Computed values

According to DFT-HSE06, F on O's site next to Nb on Hf's site in monoclinic HfO2 in P21/c (remark: some electrons of F_O–Nb_Hf(-3) may be the host's own; shallow levels aren't counted) has a minimum stable defect charge q of -3 e.